With DFT (PBEsol), we obtain for MoSi (P213, #198) (lattice fixed to that of VSi) (remark: without LO-TO splitting) an ω_max(Γ) of 504 1/cm. Calculations on SrCaCd (P4/nmm) with hybrid DFT (HSE06) yield a bulk modulus B_0 of 20 GPa.